Simulation summary

| formula | symmetry | case | method | remark | mean electron effective mass [electron masses] |
|---|---|---|---|---|---|
| C2As2F12N2Te4 | P21/c, #14 | at 3 GPa | HSE06+D3(BJ) | - | 1.37 |
| Sr2TiO3F2 | P4/nmm, #129 | - | DFT-PBEsol | - | 0.81 |
| PbSnMgTe3 | C2/c, #15 | C2 order with 71% unlike pairs | DFT-r2SCAN | doubtful | 0.22 |
| Nb4Ir4Ga2BiSb | I-4 | +6.75% shear strain between [110] and [001] | DFT-r2SCAN | doubtful | 0.28 |
| C8H32N4O16P4 | I-4, #82 | at 1 GPa | DFT-r2SCAN | - | 1.09 |
| Pb4GeTe5 | I4 | - | DFT (LDA) | - | 0.28 |
| AuGaOS | P21/c, #14 | - | WC | - | 0.70 |
| PdSiSe3 | C2/m, #12 | +1% uniaxial strain along [100] | r²SCAN+rVV10 | - | 0.38 |
| C14H12O8S4 | P-1, #2 | at 1.5 GPa | HSE06+D3(BJ) | doubtful | 3.26 |
| C6H6N2O2Se | P-1, #2 | - | DFT (LDA) | - | 2.24 |
| Sc3GaAl4N8 | Cm, #8 | - | DFT-r2SCAN | - | 0.35 |
| CH4N2Se | P21212, #18 | - | r²SCAN+D3(BJ) | - | 1.23 |